Crystal, Space group, Theory, Remark, Result
orthorhombic Ta2HfW3 intermetallic, Cmmm, DFT-HSE06, -, formation energy 0.08 eV per atom
tetragonal Mg2PbGeAs4, I-4, SCAN+rVV10, -, formation energy -0.26 eV per atom
orthorhombic CsTlCaBrI3, Imm2, DFT-HSE06, -, computed smallest direct gap 4.230 eV
tetragonal Nb3W2 intermetallic, I4/mmm, PET-OMat-S (machine-learned potential), without LO-TO splitting, highest zone-center phonon 234 cm⁻¹
1T-VSe2, -, DFT-HSE06, -, magnetic moment 0.34 μB per atom
CdHgZn2S4, R3m, rSCAN, doubtful: it includes the strain energy of another functional's geometry, formation energy -0.70 eV per atom
PbGe6Si, P3m1, PET-MAD-S 1.6 (machine-learned potential), without LO-TO splitting, highest zone-center phonon 364 cm⁻¹
orthorhombic SnPb3STe3, Pmm2, DFT-PBEsol, -, formation energy -0.37 eV per atom